Crystal & Space group & Case & Method & Electron affinity [eV] \\
\hline
Cu$_2$ZrS$_3$ & - & 2D sheet & GAM & 4.5 \\
SrAgBi & P6$_3$mc & (11$\bar{2}$0) face, 9.8 Å thick film & GGA-PBEsol & 3.5 \\
Li$_3$YAs$_2$ & - & (10$\bar{1}$0) surface slab, roughly 11 angstroms thick, using the ordered phase's crystallographic axes & HSE & 3.5 \\
CdHgS2 & - & (100) film, about 10 Å thick ({110} on the underlying cubic axes) & TASK & 4.0 \\